First-principles data

LAK predicts that HfSnO4 (R-3m) has a CBM effective mass of 0.38 m_e. MACE-MPA-0 (machine-learned potential) gives KNaTaNbO6 (Pmmm) ((100) biaxial strain, ε = -2.4%) an E(ε) − E(0) of 21.33 meV/atom and a direction-averaged in-plane stress σip (positive for tension) of -11.64 GPa.